## La3Cr2AmV2O12 (P2)
r²SCAN+U results
maximum sphere-projected spin moment: 5.63 μB

## HfTiAs (Pnma)
r²SCAN results
maximum sphere-projected spin moment: 0.26 μB

## HfVGa (I4/mmm)
r²SCAN results
maximum sphere-projected spin moment: 1.49 μB
energy of the lowest competing magnetic order relative to the lowest altermagnetic order: -13 meV per magnetic atom

## Ag3RuBr2F6 (C2/m)
r²SCAN results
maximum sphere-projected spin moment: 1.53 μB

## AgMnPaS4 (Imma)
r²SCAN results
maximum sphere-projected spin moment: 4.26 μB
energy of the lowest competing magnetic order relative to the lowest altermagnetic order: -7.9 meV per magnetic atom

## MnNiRh2 (P4/mmm)
r²SCAN results
maximum sphere-projected spin moment: 3.66 μB

## CoIr3 (C2/m)
r²SCAN results
maximum sphere-projected spin moment: 1.96 μB

## Li2MnS3 (C2/m)
r²SCAN results
maximum sphere-projected spin moment: 2.99 μB